Calculations on the reaction COH* → CO* + H* on Al/Ni-terminated NiAl(110) with r2SCAN+rVV10//rev-vdW-DF2 (remark: the same calculation in rev-vdW-DF2 missed its lab check) yield an activation barrier relative to the adsorbed reactant of 0.95 eV.
Calculations on the reaction Si2H6* → 2 SiH3* on Si-terminated C54-TiSi2(111) precovered with 3.7 N(CH3)2 per nm² (1.36 nm² cell) with optB88-vdW//rev-vdW-DF2 (remark: the same calculation in rev-vdW-DF2 missed its lab check on clean surfaces' barriers; an adsorbed state may be short-lived; it may split as it lands; the layer rearranges into a higher form than its reference, and a lower one may exist) yield an activation barrier relative to the adsorbed reactant of 0.91 eV.
With RPBE//rev-vdW-DF2, we obtain for SiHCl* → SiCl* + H* on the Ni/Si-terminated NiSi(010) surface (lattice parameters b < a < c) (remark: the saddle has no imaginary mode on a rigid slab) an activation barrier relative to the adsorbed reactant of 0.30 eV.
With r2SCAN+rVV10//rev-vdW-DF2, we obtain for Rh(acac)(CO)* dissociation on Rh(211) (forming Rh(CO)* + acac*) (acac: acetylacetonate) (remark: the same calculation in rev-vdW-DF2 missed its lab check; the slab's lower magnetic state isn't used) an activation barrier relative to the adsorbed reactant of 0.36 eV.
With rev-vdW-DF2, we obtain for the reaction CH3C(CH2)NC* → CH3C(CH)NC* + H* on Ni(111) (remark: this method missed its lab check) an activation barrier relative to the adsorbed reactant of 0.54 eV.
Calculations on the reaction Al(CH3CH(CH2)CH3)2* → Al(CH3CH(CH2)CH3)* + CH3CH(CH2)CH3* on Al-terminated Al3Ta(110) with optB88-vdW//rev-vdW-DF2 (remark: the same calculation in rev-vdW-DF2 missed its lab check; only an estimate, as no saddle converged) yield an activation barrier relative to the adsorbed reactant of 0.22 eV.
With optB88-vdW//rev-vdW-DF2, we obtain for RuH₂(PF₃)₄* → RuH₂(PF₃)₃* + PF₃* on Al-terminated RuAl(100) (remark: the same calculation in rev-vdW-DF2 missed its lab check; only an estimate, as no saddle converged; the top lies below the separated reactants or products) an activation barrier relative to the adsorbed reactant of -0.25 eV and an ETS relative to the gas-phase reactant of -1.08 eV.
Calculations on the reaction Mo((CH3)3CN)2(N(CH3)2)2* → Mo((CH3)3CN)(N(CH3)2)2* + (CH3)3CN* on Mo(110) precovered with 1.1 (CH3)3CN per nm² (1.75 nm² cell) with r2SCAN+rVV10//rev-vdW-DF2 (remark: the same calculation in rev-vdW-DF2 missed its lab check on clean surfaces' barriers; an adsorbed state may be short-lived; only an estimate, as no saddle converged) yield an activation barrier relative to the adsorbed reactant of 0.57 eV.
Calculations on loss of one H atom from adsorbed CH₃NH₂ to the surface, forming CH₃NH* and H*, on Si-terminated NbSi₂(101̄2) with rev-vdW-DF2 (remark: this method missed its lab check; the surface itself rearranges) yield an activation barrier relative to the adsorbed reactant of 0.99 eV.
Calculations on I elimination from adsorbed cyclo[CH(SiI₃)CHCHCHCH] to adsorbed cyclo[CH(SiI₂)CHCHCHCH] plus adsorbed I on the Si-terminated TaSi₂(101̄2) surface with optB88-vdW//rev-vdW-DF2 (remark: the same calculation in rev-vdW-DF2 missed its lab check) yield an activation barrier relative to the adsorbed reactant of 0.83 eV and an ETS relative to the gas-phase reactant of -0.65 eV.
With RPBE//rev-vdW-DF2, we obtain for splitting of CCHCHCC* into co-products CHCHC* and C2* on the (101̄5) face of ruthenium an activation barrier relative to the adsorbed reactant of 0.97 eV.
With rev-vdW-DF2, we obtain for the decomposition of adsorbed Ta(NH₂) to adsorbed Ta(NH) and adsorbed H on the nitrogen-terminated (101̄1) face of ε-TaN (remark: this method missed its lab check) an activation barrier relative to the adsorbed reactant of 0.92 eV.
With optB88-vdW//rev-vdW-DF2, we obtain for loss of one O atom from adsorbed HCO to the surface, forming CH* and O*, on Al-terminated CuAl₂(001) (θ phase) (remark: the same calculation in rev-vdW-DF2 missed its lab check) an activation barrier relative to the adsorbed reactant of 0.53 eV.
With RPBE//rev-vdW-DF2, we obtain for the reaction AlH2(CH3CH(CH3)O)* → AlH(CH3CH(CH3)O)* + H* on Al-terminated Al3Ti(110) an activation barrier relative to the adsorbed reactant of 0.43 eV and an ETS relative to the gas-phase reactant of -1.15 eV.
Calculations on the reaction Ti(NH2)(Cp)* → Ti(NH2)* + (Cp)* on N/Ti-terminated TiN(100) with RPBE//rev-vdW-DF2 yield an activation barrier relative to the adsorbed reactant of 2.39 eV.
With rev-vdW-DF2, we obtain for MoO₂Cl(ads) → MoOCl(ads) + O(ads) on hexagonal MoSi₂(101̄1) (Si termination) (remark: this method missed its lab check; only an estimate, as no saddle converged) an activation barrier relative to the adsorbed reactant of 0.66 eV.
Calculations on CH₂CHCH* → CH₂CHC* + H* on Ir(211) with rev-vdW-DF2 (remark: this method missed its lab check) yield an activation barrier relative to the adsorbed reactant of 0.87 eV.
Calculations on the reaction Al(C2H5)* → Al* + C2H5* on Al/Sc-terminated Al3Sc(111) precovered with 13.8 Al per nm² (1.16 nm² cell) with RPBE//rev-vdW-DF2 (remark: the saddle has no imaginary mode on a rigid slab) yield an activation barrier relative to the adsorbed reactant of 0.92 eV, a reverse Ea relative to isolated adsorbed products of 0.34 eV and a ΔEa,app (covered − clean), with gas-phase reference states of -0.16 eV.
With rev-vdW-DF2, we obtain for AlH₂(CH₃)(ads) → AlH(CH₃)(ads) + H(ads) on CoAl(110) with mixed Al/Co termination (remark: this method missed its lab check) an activation barrier relative to the adsorbed reactant of 0.01 eV and an ETS relative to the gas-phase reactant of -3.69 eV.
With rev-vdW-DF2, we obtain for Al(CH₃)₂F(ads) → Al(CH₃)₂(ads) + F(ads) on RhAl(110) with mixed Al/Rh termination (remark: this method missed its lab check) an activation barrier relative to the adsorbed reactant of 0.88 eV and an ETS relative to the gas-phase reactant of -0.83 eV.
Calculations on the reaction Ti(CH3CH(CH3)O)2* → Ti(CH3CH(CH3)O)* + CH3CH(CH3)O* on Al-terminated γ-TiAl(110) with RPBE//rev-vdW-DF2 (remark: may include the slab's own magnetism) yield an activation barrier relative to the adsorbed reactant of 1.17 eV.
Calculations on loss of one H atom from adsorbed SiH₃N(CH₃)₂ to the surface, forming SiH₂N(CH₃)₂* and H*, on Si-terminated Mo₃Si(110) with RPBE//rev-vdW-DF2 (remark: the top lies below the separated reactants or products) yield an activation barrier relative to the adsorbed reactant of 0.13 eV and an ETS relative to the gas-phase reactant of -0.97 eV.
Calculations on the formation of Mo(CO)2* and NH2* from Mo(NH2)(CO)2* on the Mo/N-terminated (001) facet of β-phase Mo2N with rev-vdW-DF2 (remark: this method missed its lab check; the surface itself rearranges) yield an activation barrier relative to the adsorbed reactant of 1.41 eV.
Calculations on SiHCH₃* → CH₃* + SiH* on Si-terminated NiSi₂(111) with RPBE//rev-vdW-DF2 yield an activation barrier relative to the adsorbed reactant of 1.35 eV.